We ran DFT (LDA) on a (110) film of GaAlN2 (about 8 Å thick ({100} on the underlying cubic axes)) and found that its conduction band minimum below the vacuum level is 3.82 eV.

We ran DFT (PBEsol) on a sheet of SiGe5P6 (remark: doubtful: the result may have an error that comes from the set-up or the analysis) and found that its conduction band minimum below the vacuum level is 4.15 eV.

Measurements on GaP (F-43m) find an electron affinity of 4 eV (300 K). When the (112̄0) surface of wurtzite gallium monophosphide [P6₃mc] (3.8 Å film) is calculated with rSCAN, the conduction band minimum below the vacuum level is 3.86 eV.

We ran PBEsol+D3(BJ) on the (001) surface of InAlO₃ [C2/m] (11.7 Å film) and found that its conduction band minimum below the vacuum level is 5.54 eV.